## a vacancy of Mo beside O on Se's site in free-standing monolayer 2H-MoSe2
rev-vdW-DF2 results
remark: a lower bound, as the guest's own compounds aren't counted; not checked against measurements
neutral defect formation energy (Mo-rich, O from O2 gas): 2.88 eV
neutral defect formation energy (Se-rich, O from O2 gas): 1.96 eV

## bare zinc-blende ZnS(110), etch step CHF3(g) → CHF2 (on 1 S) + F (on 1 Zn) (CHF3 breaking its C-F bond), 1.22 nm^2 surface supercell
RPBE//r²SCAN+rVV10 results
remark: not checked against measurements
E_ads of the reactant prior to reaction (more negative = stronger binding): 0.14 eV
energy of the product relative to the separated reactants: 0.93 eV

## single Al adatom at a close-packed step of V(110)
transition-state theory on r²SCAN+rVV10 with PBEsol's prefactor results
remark: this method missed its lab check on barriers; the program warned about an electronic state
downhill hop rate across the step edge, per path, 25 °C: 9.3e-07 s⁻¹
downhill hop rate across the step edge, per path, 100 °C: 0.0057 s⁻¹
downhill hop rate across the step edge, per path, 250 °C: 120 s⁻¹
downhill hop rate across the step edge, per path, 400 °C: 29000 s⁻¹

## clean Pd(111), reaction WCl5 → WCl4* + Cl* (dissociative adsorption), periodic surface cell, 1.05 nm²
transition-state theory on r²SCAN+rVV10 results
remark: this method missed its lab check on barriers; its electronic state is in doubt; r2SCAN+rVV10's magnetism here may be an artefact
log10(k/s⁻¹) from the adsorbed state at 100 °C: 10.5
log10(k/s⁻¹) from the adsorbed state at 200 °C: 11.0
log10(k/s⁻¹) from the adsorbed state at 300 °C: 11.4
log10(k/s⁻¹) from the adsorbed state at 400 °C: 11.6